acac* + CH3OH* → Hacac* + CH3O* on Ru(0001), Hacac: acetylacetone (enol), acac: acetylacetonate by harmonic transition-state theory on optB88-vdW//rev-vdW-DF2 (remark: the same calculation in rev-vdW-DF2 missed its lab check on barriers) → log10 k_fwd (s⁻¹ per site, unit coverages) at 200 °C 11.9, log10 k_fwd (s⁻¹ per site, unit coverages) at 300 °C 11.9, log10 k_fwd (s⁻¹ per site, unit coverages) at 400 °C 11.9, lg(k_rev/s⁻¹) at 300 °C, site-normalised, unit coverages 11.7
CH2C(C)O* + O* → CHC(C)O* + OH* step on the (321) surface of Mo by harmonic transition-state theory on RPBE//rev-vdW-DF2 → log10 k_fwd (s⁻¹ per site, unit coverages) at 200 °C -1.5, log10 k_fwd (s⁻¹ per site, unit coverages) at 300 °C 1.0, log10 k_fwd (s⁻¹ per site, unit coverages) at 400 °C 2.8, lg(k_rev/s⁻¹) at 300 °C, site-normalised, unit coverages 3.6